V_Ge center in the near-interface region of SiO2-on-Si0.75Ge0.25(110) with Si0.75Ge0.25 strained in plane to Si, in the Si0.75Ge0.25, 2.9 Å away from interface 1, site bonded to 1 germanium and 3 silicon atoms | HISS (remark: one site in one model; the same calculation in HSE06 missed its lab check) | (-1/-2) charge transition level above the VBM of Si0.75Ge0.25: 1.12 eV
elementary step CoF2* → CoF* + F* at the Co/Si-terminated (110) surface of CoSi2 | optB88-vdW//rev-vdW-DF2 (remark: the same calculation in rev-vdW-DF2 missed its lab check) | intrinsic activation energy of the surface step, from the adsorbed reactant: 0.53 eV
surface site with coordination number 5 on α-AlF3(01-12), ligand transfer F* + SiBr4 → Br* + SiFBr3, which hands Br to a top Al atom (originally bonded to 5 F), periodic surface cell, 1.92 nm² in area | RPBE//r2SCAN+rVV10 (remark: not checked against measurements) | ΔE_ads before reaction (negative if bound): 0.94 eV | reaction energy before product desorption, relative to the separated reactants: 1.21 eV
trigonal Pd2Al3 [No. 164], isolated [2-1-10] wire in vacuum, 0.98 nm in diameter,, modeled as a periodic Al12Pd8 cell of 20 atoms | PBEsol on rescaled r2SCAN geometries (remark: not checked against measurements) | energy ΔE above the bulk crystalline phase (T = 0 K): 0.755 eV atom⁻¹ | excess energy per unit nominal surface area at 0 K: 1.87 J/m²
beta-Ga2O3 [C2/m], Sb on Ga's site, on the Ga site with 6 O neighbours at a mean 2.00 Å, net spin 0 μB at charge +2 and 1 μB at charge +1 | HISS (remark: one charge is never the lowest (negative U); such values missed their lab check) | optical ionization energy (vertical) for electron detrapping from charge +1: 2.43 eV
the reaction Al(N(CH3)2)3* → Al(N(CH3)2)2* + N(CH3)2* on Al-terminated RuAl(100) precovered with 14.9 Al per nm², 1.61 nm² cell | rev-vdW-DF2 (remark: the layer is metastable) | TS Al···N distance (bond cleavage): 3.39 angstrom | ν_imag of the transition state (magnitude, slab frozen): 53 cm⁻¹ | net atomic Bader charges summed over the adsorbate in the transition state: -1.06 e | zero-point energy contribution to the forward activation barrier: -0.05 eV
rutile SnO2 [P42/mnm], F on O's site next to N on O's site, charge 0, C2v symmetry, local vibrational mode: the highest of 3 | r2SCAN meta-GGA (remark: may lie within the host's longitudinal optical band) | fractional contribution of the defect's nitrogen atom to the kinetic energy of the mode: 0.82 | vibration angle of the defect's N atom with respect to the c-axis: 89 degrees
4H-SiC, phosphorus-on-silicon substitution next to a vanadium-on-silicon substitution, energetically preferred configuration in each charge state | HSE06 hybrid DFT (remark: not checked against measurements) | lowest principal value of the force dipole tensor at defect charge q = +1, Fermi level at the top of the valence band (positive when it dilates the crystal): -4.3 eV | intermediate principal value of the elastic dipole tensor (positive = expansive) for charge state +1, Fermi level at the VBM: 2.4 eV | largest elastic dipole eigenvalue at charge +1, Fermi energy at the valence-band maximum (positive if the lattice expands): 6.4 eV
amorphous InGaZnO4, In atom (bonded to 6 O; to 5 O without the defect; 3.81 Å from the defect) at an O vacancy holding one H (charge -1; as H on metal; the missing O was bonded to 1 In, 1 Ga and 1 Zn; nearest metals Zn at 1.7 Å, In at 1.9 Å, Ga at 2.3 Å, Ga at 2.6 Å and Ga at 3.1 Å) | r2SCAN meta-GGA (remark: such values missed their lab check, which had only other elements; a learned potential made the glass; it may ionize in a larger cell; metals trap two of the electrons, and in HSE06 such forms are almost never as stable as charge +1) | C_Q (e²qQ/h) of ¹¹⁵In: 205 MHz | quadrupole asymmetry parameter η: 0.42
hexagonal La2O3 with a bare (0001) surface, surface O atom (bonded to 2 La, and to C of the adsorbate; 1.6 Å above the adsorbate-free surface's top heavy atom) beside reacted hexafluorobutadiene (split into 3 × F (on La) and C4F3 (on La and O)), coverage 0.83 × 10¹⁴ cm⁻² | r2SCAN+rVV10 (remark: other products may be lower) | minimum O–La bond length: 2.69 angstrom | longest O–La bond length: 3.07 angstrom | O–C bond length to the adsorbate: 1.21 angstrom
BN [F-43m], Mn on B's site, net spin 4 μB at charge 0 and 5 μB at charge -1 | r2SCAN meta-GGA (remark: such barriers missed their lab check, and real ones can be far lower) | ΔE_b for electron capture, q = 0 (classical, from potential energy curves along the configuration coordinate): 1.45 eV | electron capture barrier from Marcus theory (initial charge state 0): 1.73 eV | nonradiative hole capture barrier in the Marcus approximation, charge state -1 before capture: 2.04 eV
IrF6* → IrF5* + F* on Ir(211) precovered with 3.7 Al/nm², slab area 1.09 × 10⁻¹⁴ cm² per cell | harmonic transition-state theory on optB88-vdW//rev-vdW-DF2 (remark: the same calculation in rev-vdW-DF2 missed its lab check on clean surfaces' barriers; the surface itself rearranges; may be too fast, as any rise to the separated fragments isn't counted) | log10 of the probability of reaction per surface impingement from the gas at 300 °C: 0.0
Br-Si(100)(2×1) with one Si-Br bond on each dimer atom, one impact of a neutral 25 eV Xe atom, θ = 0°, impact point 0.1 Å from the uppermost Si atom, impact parameter 0.77 Å to an Br at +2.1 Å and 0.10 Å to an Si at 0 Å relative to the top, T_s = 0 K, depth positive below the highest host atom, negative above | r2SCAN molecular dynamics (remark: one trajectory, not a mean) | kinetic energy (KE) of the bombarding particle after 1.3 fs: 25.02 eV | kinetic energy (KE) of the bombarding particle after 11.6 fs: 24.99 eV | kinetic energy (KE) of the bombarding particle after 22.3 fs: 24.55 eV | kinetic energy (KE) of the bombarding particle after 33.3 fs: 21.82 eV | kinetic energy (KE) of the bombarding particle after 45.8 fs: 12.05 eV | kinetic energy (KE) of the bombarding particle after 48.8 fs: 9.59 eV
reaction Ru(Me-amd)2(CO)2* → Ru(CH3NC(CH3)NCH2)(Me-amd)(CO)2* + H* on Ru(0001) precovered with 4.4 C2H5 per nm², 1.59 nm² cell, Me-amd: N,N'-dimethylacetamidinate | harmonic transition-state theory on RPBE//rev-vdW-DF2 (remark: the layer rearranges into a higher form than its reference, and a lower one may exist; the search may have missed a lower arrangement of the layer; may be too fast, as any rise to the separated fragments isn't counted) | log₁₀ of the reaction probability per gas-surface collision at 300 °C, without blocking by the layer: -38.6
bixbyite In2O3, cobalt-on-indium substitution, charge -1, spin 3/2, on the In site with 6 O at a mean 2.19 Å, about C2 symmetry, nucleus: In with 6 O at 2.15 to 2.24 Å, 3.32 Å from the atom with the most spin, mean of 2 alike | HSE06 hybrid DFT (remark: the sign means little, as η is near 1) | e²Qq/h of ¹¹⁵In: -94.7 MHz | η: 0.97
bare (100)-oriented germanium surface with asymmetric dimers in a primitive (2×2) pattern, C atom (bonded to 3 F and C) of intact adsorbed CF3COOH, coverage 0.78 × 10¹⁴ cm⁻² | HSE06 ΔSCF on r2SCAN+rVV10 geometries (remark: less sure, as electrons probably drifted into a level that the hole pulls down) | C 1s BE (vs. E_vac of the adsorbate-free surface, one-point calibration to experiment): 296.40 eV